Calculated properties

rev-vdW-DF2 run on CH3Cl/Al3Sc(111) with mixed Al/Sc termination finished: smallest bond length between Cl of the adsorbate and Sc of the surface = 2.70 Å, carbon–hydrogen bond length in the adsorbate = 1.09 Å, carbon–chlorine bond length in the adsorbate = 1.82 Å